Computed values

compound	case	theory	remark	hafnium 4f7/2 core-electron binding energy shift (ΔCEBE) from the same level in the substrate [eV]	initial-state term of ΔEB(Hf 4f7/2) relative to the substrate line [eV]	Hf 4f7/2 XPS shift due to final-state effects, measured from the substrate's own peak [eV]
clean (001)-oriented monoclinic HfO2 surface	surface Hf atom (bonded to 5 O, and to Cl of the adsorbate; 0.8 Å below the adsorbate-free surface's top heavy atom; one of 2 alike) beside reacted SiCl4 (split into Cl3Si (on Hf and O) and Cl (on Hf)), surface concentration Γ = 0.95 nm⁻²	r²SCAN ΔSCF on r²SCAN+rVV10 geometries	its lab check passed, but had no case like this; the surface is metastable, as it has a lower form; includes a rearrangement of the slab; other products may be lower; less sure for a transition metal in a compound	-0.17	-0.32	0.15